Computed values

compound & symmetry & functional & result \\
\hline
CdCsF6Sr & Imma & r2SCAN & magnetization M 0.0 μB per atom \\
Cu2In4La3 & C2/m & r2SCAN & D(EF) 0.63 per eV per atom \\